Computed values

* orthorhombic W2TiVO8 (space group Immm): HSE06 (remark: not the ground state) calculated band gap Eg 0.00 eV
* tetragonal ordered Hf0.25Zr0.75O2 (space group P-4m2): LDA volume per atom 10.7 Å3/atom
* monoclinic Au2Ni3In2 (space group Cm): WC mean density of states in a window of roughly ±0.2 eV centred on EF 0.605 states/eV per atom
* trigonal GaBP2 (space group P3m1): HSE06@PBE calculated band gap Eg 1.03 eV
* SnSi4C5 (space group I-4), at 6 GPa: PBEsol calculated band gap Eg 1.53 eV
* half-Heusler HfPtGe (space group F-43m): PBEsol softest optical mode frequency at q = 0 (negative if unstable) 173.2 cm⁻¹, optical anisotropy Δn (ne − no) 0.000
* rhombohedral ordered In0.6Ga0.4Sb0.4As0.6 (space group R3m): SevenNet-0 (machine-learned potential) volume per atom 29.8 Å3/atom
* trigonal ordered Si0.5Ge0.5 (space group P3m1), at 4 GPa: r2SCAN volume per atom 20.5 Å3/atom